Calculated properties

TiFe₅B₂ in No. 71 by PBEsol => E_f -0.29 eV per atom